Calculated properties

| formula | space group | case | theory | remark | result |
|---|---|---|---|---|---|
| titanium monosilicide | #62 | interstitial Li (Li_i) diffusion, a > c > b | r²SCAN | - | Q_Bader(Li), lowest-energy state 0.76 e; magnetic moment of Li in the lowest-energy state 0 Bohr magnetons; relaxation volume in the lowest-energy state 9.7 Å³; d_min(Li-Ti) in the lowest-energy configuration 2.24 Å; d_min(Li-Si) in the lowest-energy configuration 2.32 Å |
| Ga-Zn-O in the amorphous phase (Ga:Zn at. ratio 2:1) | - | Ga atom (bonded to 4 O; 2.24 Å from the defect) at an O vacancy holding two H (charge 0; as two H on metals; the missing O was bonded to 2 Ga and 2 Zn; nearest metals Ga at 2.2 Å, Ga at 2.4 Å, Zn at 2.5 Å, Zn at 2.6 Å and Ga at 3.6 Å) | r²SCAN | such values missed their lab check; a learned potential made the glass | ⁷¹Ga NMR quadrupolar coupling parameter C_Q -12.1 MHz; quadrupolar asymmetry 0.79 |
| amorphous 2:3:1 indium-gallium-zinc oxide | - | O atom (bonded to 2 In and 1 Ga at 1.83 to 2.10 Å), quenched sample no. 4, free of defects | LAK on r²SCAN geometries | such values missed their lab check; a learned potential made the glass | ¹⁷O NMR quadrupolar coupling parameter C_Q 5.23 MHz |
| gas-phase ligand exchange Cu(iPr-amd) + SiH2Cl2 → CuH + SiHCl2N(C(CH3)(NCH(CH3)2))(CH(CH3)2) | - | iPr-amd: N,N'-diisopropylacetamidinate | ωB97X-D3(BJ) | - | Cu–H internuclear separation for the new bond in the first-listed product 1.49 Å; MBO of the newly formed Cu–H bond in product 1 1.02; first product's Hirshfeld charge on copper 0.20 e |
| bixbyite In2O3 | Ia-3 | Mn on In's site, C2-symmetric In site, charge +2, 2 unpaired electrons, no free-carrier scattering, 1e20 defects/cm³ | PBEsol (partly with r²SCAN force constants) + T-matrix and Boltzmann transport | the same calculation in r2SCAN missed its lab check on dopants that give free carriers; leaves out scattering by the defect's spin or reorientation | κL (300 K, defect mass perturbation only) 12.5 W/(m K) |
| (-111) surface of monoclinic HfO2, hydroxylated with 2.3 terminal and 2.3 bridging OH per nm² | - | reaction OH* + NH3 → NH2* + H2O (surface group's replacement), cell area 1.31 nm² | rev-vdW-DF2//r²SCAN+rVV10 | not checked against measurements | pre-reaction adsorption energy (negative = energetically favorable) -1.35 eV; ΔE_rxn (separated reactants → separated products) 0.75 eV; overall reaction energy at the most favourable site found (isolated reactants → isolated products) 0.52 eV; reaction energy ΔE from non-interacting reactants to adsorbed products, desorption not included -0.01 eV; energy required to desorb the gaseous product 0.76 eV |
| amorphous phase of CaMgSi2O6 | - | reaction Mg-O + NH3 → Mg-NH2 + H-O of one molecule with one Mg-O bond, at one 1.99 Å bond picked as typical, with the attacked Mg bonded to 5 O, and the leaving O to 1 Si, 1 Mg and 1 Ca at angles of 101° and 114° to the bond, before the molecule comes | r²SCAN+rVV10 | a learned potential made the glass | Bader charge on Mg at the site of attack 1.69 e; leaving O Bader charge -1.61 e |
| GaAl3P4 | #215 | K at an interstitial site (K_i), chemically ordered alloy | DD-RSH-CAM | - | r_min(K–Al), charge state q = +1 2.64 Å |
| monoclinic zirconium(IV) oxide | - | N–Sc defect pair (N_O–Sc_Zr), charge +4, at a 3-fold site of O, C1 symmetry, local vibrational mode: the highest of 2 | r²SCAN | the structure may be metastable in r2SCAN | fraction of the mode's kinetic energy localized on the defect's N atom 0.69; fractional contribution to the mode's kinetic energy from the larger contributor of 2 oxygen atoms 1.40 Å from the defect's nitrogen 0.16; fractional contribution to the mode's kinetic energy from the smaller contributor of 2 oxygen atoms 1.40 Å from the defect's nitrogen 0.12; fractional contribution to the kinetic energy of the mode from one oxygen atom located 1.50 Å from the defect nitrogen 0.03 |
| monoclinic gallium sesquioxide | - | K replacing Ga (K_Ga), q = -2 defects on Ga(oct) sites at 1E20/cm³, excl. free-carrier scattering, directional avg. | r²SCAN + T-matrix and Boltzmann transport | this method missed its lab check on dopants that give free carriers; the defect's scattering is probably a little low | lattice thermal conductivity (LTC) at T = 200 K 21.4 W/(m K); lattice thermal conductivity (LTC) at T = 400 K 11.0 W/(m K); lattice thermal conductivity (LTC) at T = 600 K 7.55 W/(m K) |
| CO-covered Rh(100) | - | supercell area of 1.16 nm² | RPBE//rev-vdW-DF2 | a forced packing, past saturation; lies above a mixture of thinner and denser layers in rev-vdW-DF2 | mean adsorption energy per adsorbate at 14.6 per nm² (negative values mean binding) -0.88 eV |
| TiN/o-Hf0.5Zr0.5O2/TiN stack in short circuit ((001)-oriented Pca2_1 film, Ti-terminated (111) electrodes) | - | 8 cation planes thick, ordered alloy, rock-salt TiN strained to fit the film, abrupt single-domain model, polarization counted from cubic fluorite, with 1/2 O removed and 1/2 F added for each outermost cation at its top interface, polarized away from the top interface | r²SCAN+rVV10 | not checked against measurements; the film became distorted at an interface; the reference film became distorted at an interface | top-interface n-type SBH change from its stoichiometric value 0.00 eV |
| gaseous Nb(iPr)F4 | - | name: tetrafluoro(isopropyl)niobium | G0W0@ωB97X-D3(BJ)//ωB97X-D3(BJ) | not checked against measurements | binding energy of occupied level 19 counted down from the HOMO, degenerate levels counted once 35.4 eV; binding energy of occupied level 20 counted down from the HOMO, degenerate levels counted once 36.2 eV |
| interstitial fluorine in an a-HfO2 stack contacted on both sides by TiN(001) electrodes | - | depth in electrode 2.2 Å (from interface 1), sheet density 8.6×10¹³ cm⁻² | PBEsol | one site in one model; the defect moves or rebonds away from this site; only metastable here | Bader charge on F -0.85 e |
| In-Zn-O in the amorphous phase (In:Zn at. ratio 1:5) | - | Zn atom (neighbours O at 1.97, 1.98 and 1.99 Å; H at 1.66 Å; nearest metal Zn at 2.80 Å; 1.66 Å from the defect) at interstitial H (charge -1; as H on metal; nearest metals Zn at 1.7 Å, Zn at 1.7 Å, Zn at 2.9 Å, Zn at 3.1 Å and Zn at 3.2 Å) | r²SCAN | not checked against measurements; a learned potential made the glass; usually not the lowest form at this charge; without the cell's charged background, about 0.2 eV higher per unit of positive charge; with the core hole its sign may differ | initial-state Zn 1s core-level binding energy shift relative to the Zn average in the defect-free film 0.28 eV; initial-state zinc 1s core-electron binding energy minus that of the same atom without the defect 0.14 eV |
| gas-phase reaction SiBr2(OH)2 + H2O → SiBr(OH)3 + HBr | - | - | PBE0-D3(BJ)//ωB97X-D3(BJ) | the same calculation in ωB97M-V missed its lab check on activation energies; part of the path wasn't followed, so the barrier may be higher | enthalpic barrier at 298 K from infinitely separated reactants along the singlet reaction path 43.1 kJ mol⁻¹ |
| clean strained-Si (001) surface (2×1, −3.0% in-plane strain) | - | neutral Sb atom on Si's site, 2.22 nm² supercell | HSE06-D3(BJ)//r²SCAN+rVV10 | r2SCAN+rVV10 missed its lab check; its electronic state is in doubt; may include the trapping of the dopant's carrier | segregation energy from layer 9 to layer 6, negative if favorable -0.13 eV |
| β-Si3N4(0001) with 6.0 NH2 and 6.0 NH per nm² | - | reaction N-Zr(NMe2)3* + NH3 + NH3 → N-Zr(NH2)(NMe2)2* + HNMe2 + NH3 (co-reactant's ligand exchange; following N-H* + Zr(NMe2)4 → N-Zr(NMe2)3* + HNMe2; the grafted Zr is bonded to one NH and one NH2 of the surface), 1.50 nm² cell | RPBE//r²SCAN+rVV10 | r2SCAN+rVV10 missed its lab check on barriers | activation energy Ea measured from the adsorbed state 1.10 eV; ΔETS (vs. separated reactants) 0.81 eV; reverse activation energy relative to the adsorbed products 0.73 eV; overall barrier for reaction and desorption, taken as the largest uphill energy difference from any earlier to any later state 1.10 eV |
| corundum (aluminum(III) oxide) | - | Cl–Zn defect pair (Cl_O–Zn_Al), charge +1, spin 1/2, about C1 symmetry, nucleus: O with 3 Al at 1.82 to 1.92 Å, 2.68 Å from the atom with the most spin | r²SCAN on HSE06 geometries | in a test radical the isotropic part was over 25% off the all-electron value | ¹⁷O A_iso -5.65 MHz; ¹⁷O dipolar hyperfine coupling T (A∥ = a_iso + 2T) -5.98 MHz |
| surface reaction OCHCC(O)O_ads → CHCC(O)O_ads + O_ads on single-crystal Ir(100) | - | - | optB88-vdW//rev-vdW-DF2 | not checked against measurements | ΔrE for separately adsorbed species 0.26 eV |
| near-interface Ga dangling bond with three N back-bonds at SiO2 on both polar faces of GaN | - | 0.7 Å into the GaN from interface 1, the Ga face, (0001), of GaN against SiO2, total charge 0, reaction: Ga• + HCl → Ga-Cl + H | RPBE | one path at one site in one model; the released atom ends up bonded, not free; an end point may not be fully relaxed; more than one step, with one saddle converged; not checked against measurements | saddle-point energy relative to the neutral dangling bond and HCl at infinite separation 2.11 eV |
| single Os adatom on the Cu(100) surface | - | - | r²SCAN+rVV10 | this method missed its lab check on barriers | surface migration energy by the hopping mechanism, easiest direction 1.015 eV; exchange diffusion barrier with a surface atom 0.640 eV |
| clean AlN(10-10) surface | - | N atom (in C2H8NSi; bonded to 2 C and Si, and to Al of the surface) of reacted SiH3(NMe2) (split into C2H8NSi (on Al and N) and H (on Al)), coverage = 1.08/nm2 | r²SCAN on r²SCAN+rVV10 geometries | other products may be lower | net Bader charge of the nitrogen atom in the ground state -1.57 e; Bader charge of N with the core hole (hole charge included) -1.38 e; ΔN_Bader of the adsorbate (core-hole state minus ground state, overestimates charge transfer) 0.19 |
| polar orthorhombic (Pca21) Hf0.5Zr0.5O2 with Mg on 6.25% of the cation sites and compensating vacancies on 3.12% of the O sites | - | (111) film at -2% biaxial strain, one quasi-random Hf15Zr15Mg2O62 cell, uniform polarization reversal through the tetragonal structure | LDA | not checked against measurements; the tetragonal structure is distorted | activation barrier for ferroelectric switching 17.9 meV per formula unit; reaction energy of polarization switching, E_final − E_initial, without dopant rearrangement 12.7 meV per formula unit; half the switched polarization along c 45.3 μC/cm² |
| distorted form of the adsorbate-free c-TaN(100) surface | - | N atom (bonded to 2 C and Zr, and to Ta of the surface; N-C 1.47 Å, N-Zr 2.40 Å, N-surface Ta 2.31 Å; one of 2 alike) of intact adsorbed ZrCp(NMe2)3, coverage = 0.65/nm2 | r²SCAN ΔSCF on r²SCAN+rVV10 geometries | not checked against measurements; the thin slab distorts; the surface is metastable, as it has a lower form; the slab is probably too thin, so it may be 0.4 eV off | core-level N 1s binding-energy shift (relative to N bonded to 2 C and Zr in gaseous ZrCp(NMe2)3, a mean over 3 such atoms, after adding the adsorbate-free surface's work function) -0.41 eV; initial-state part of the N 1s shift (relative to N bonded to 2 C and Zr in gaseous ZrCp(NMe2)3, a mean over 3 such atoms, after adding the adsorbate-free surface's work function) 1.52 eV; final-state (screening) part of the N 1s shift (relative to N bonded to 2 C and Zr in gaseous ZrCp(NMe2)3, a mean over 3 such atoms, after adding the adsorbate-free surface's work function) -1.93 eV |
| amorphous SiO2 with a surface OH density of 4.1 nm⁻² | - | reaction O-H* + O-Ge(OH)3* → (O)2Ge(OH)2* + H2O (condensation; following O-H* + GeCl4 → O-GeCl3* + HCl and then O-GeCl3* + H2O → O-GeCl2(OH)* + HCl and then O-GeCl2(OH)* + H2O → O-GeCl(OH)2* + HCl and then O-GeCl(OH)2* + H2O → O-Ge(OH)3* + HCl; the grafted Ge is bonded to one O of the surface), cell area 1.45 nm² | r²SCAN+rVV10 | one patch of a glass that a learned potential made | energy of the slab's highest occupied state with respect to vacuum prior to reaction -8.03 eV; vacuum-referenced LUMO level of the slab prior to the reaction -2.19 eV; outward dipole change Δμ per cell (TS − initial surface) 0.37 e Å |
| splitting of surface-bound NiCl2 into surface-bound NiCl and Cl on the Al/Ni-terminated (110) face of NiAl already carrying 7.5 CH3 adsorbates per square nanometer | - | supercell area of 0.94 nm² | rev-vdW-DF2 | the layer has a lower arrangement that the search missed; the saddle has no imaginary mode on a rigid slab; the layer rearranges into a higher form than its reference, and a lower one may exist; the barrier may be too low, as DFT didn't follow the whole path | Ni-Cl separation at the saddle point for the dissociating bond 2.86 Å; net Bader charge of the adsorbate at the transition state -1.51 e; change in forward activation energy on including zero-point energy -0.02 eV |
| bare Cu2O(111) | - | surface Cu atom (bonded to O, and to N of the adsorbate; 0.4 Å below the adsorbate-free surface's top heavy atom) beside reacted SiH3(NiPr2) (split into C6H16NSi (on Cu and O) and H (on Cu)), coverage 0.81 per nm² | PBEsol ΔSCF on r²SCAN+rVV10 geometries | its lab check passed, but had no case like this; another termination may be more stable; the surface is metastable, as it has a lower form; includes a rearrangement of the slab; other products may be lower; less sure for a transition metal in a compound | ΔEB(Cu 2p3/2) relative to the substrate line 0.47 eV |
| Ta-site Au in amorphous Ir45Ta55 | - | averaged over the different sites | r²SCAN | not checked against measurements; a learned potential made the glass; only 1 site gave a value; sites were chosen for an easy hop of the host's atom | attractive interaction energy with a neighbouring Ta vacancy (negative if repulsive) -0.08 eV; Em (hop into adjacent Ta vacancy) 0.09 eV |
| (Mg, Zr)-codoped w-AlN with Mg on 16.7% and Zr on 16.7% of cation sites | - | (0001) thin film, in-plane biaxial strain -1%, one Al32Mg8Zr8N48 quasirandom supercell, homogeneous ferroelectric switching along the path through the planar h-BN-like configuration | HSE06 on r²SCAN+rVV10 geometries | not checked against measurements | activation barrier for ferroelectric switching 315.5 meV per formula unit |
| Al interstitial in a-Ta2N | - | starting positions at the largest voids, after relaxation, mean over sites | r²SCAN | this method missed its lab check; a learned potential made the glass; a lower path may be missing; other atoms move most in some hops; the glass settled further at some sites; an estimate, as the glass settled further at some sites; single hops understate the barrier to diffusion | dissolution energy at the saddle point of the lowest-barrier hop, relative to bulk Al 2.20 eV |
| previously adsorbate-free (10-10) face of GaN loaded with 6.1 HBr per square nanometer | - | 0.99 nm² supercell | r²SCAN+rVV10 | from a provisional projection | average H–N ICOHP of added H bonded to 1 N -8.58 eV; ICOBI_avg (H–N) for added H with 1 H–N bonds 0.82 |